Crystal  Space group  Theory  Formation energy [eV/atom]
tetragonal HfN$_3$Y$_2$  I4/mmm  r2SCAN  -1.93
triclinic MoV$_2$W$_4$  P1  r2SCAN  -0.09
monoclinic Cl$_6$Cs$_2$KSb  P2$_1$/c  r2SCAN+rVV10  -1.88
orthorhombic Al$_3$Hf$_3$Zn$_2$  Cmcm  r2SCAN  -0.39
monoclinic CrO$_{12}$P$_4$  C2/c  r2SCAN+U  -2.23
tetragonal Al$_2$NbRh$_3$  P4/mmm  r2SCAN  -0.96
rhombohedral CoMo$_3$Zr$_2$  R$\bar{3}$m  r2SCAN  -0.09
orthorhombic HfNiSi$_2$  Immm  r2SCAN  -0.68
monoclinic Au$_4$In$_3$Sn$_3$  Cm  r2SCAN  -0.20
hexagonal K$_2$O$_3$Os  P6$_3$/m  r2SCAN  -1.44
rhombohedral Mg$_4$Pt$_2$Zn  R$\bar{3}$m  r2SCAN  -0.64
trigonal Np$_2$O$_9$PbRb$_3$  P$\bar{3}$m1  r2SCAN+U  -2.42
tetragonal IrMn$_3$  P4/mmm  r2SCAN  -0.36
orthorhombic Pt$_2$YZr  Amm2  r2SCAN  -1.22
tetragonal PtFeZr4  No. 124  r2SCAN  -0.40
cubic CGaTi$_3$  Pm$\bar{3}$m  r2SCAN  -0.70
rhombohedral PaRb$_4$S$_8$U$_3$  R$\bar{3}$m  r2SCAN+rVV10  -1.74
monoclinic Ag$_3$Ca$_2$Cl$_8$  C2/m  r2SCAN+rVV10  -1.59
monoclinic BiCuO$_6$Te  P2/c  r2SCAN  -0.86
cubic Cs$_2$CuF$_6$Na  Fm$\bar{3}$m  r2SCAN  -2.57
Ca2Ir3AuGa4  P-4m2  r2SCAN  -0.64
Ba2Rh3PdBi4  P-4m2  r2SCAN+rVV10  -0.56
RbCu2SbBr6  R-3  r2SCAN+rVV10  -0.74
tetragonal Ba$_2$Ge$_3$MgPt$_4$  P$\bar{4}$m2  r2SCAN  -0.82